{"formula": "YLuTa2O8", "sg": "P2", "case": "under biaxial strain of +1.2% in the (010) plane", "xc": "r2SCAN", "first-shell Ta bond distance (max.) [Å]": 2.225, "out-of-plane strain ε⊥ for the (010) orientation [%]": -1.202}
{"formula": "ScTaO4", "sg": "Cmmm", "case": "under biaxial strain of -1% in the (100) plane", "xc": "PBEsol", "first-shell Ta bond distance (max.) [Å]": 2.003, "out-of-plane strain ε⊥ for the (100) orientation [%]": 0.367}
{"formula": "ordered Ta0.75Nb0.25C", "sg": "Pmmm", "case": "uniaxially strained by -0.75% along [001]", "xc": "PBE", "first-shell Ta bond distance (max.) [Å]": 2.245, "average strain perpendicular to the loading direction [%]": 0.190}
{"formula": "Ta2O5", "sg": "Cmmm", "case": "under biaxial strain of -1.6% in the (001) plane", "xc": "PBEsol", "first-shell Ta bond distance (max.) [Å]": 2.160, "out-of-plane strain ε⊥ for the (001) orientation [%]": 0.176}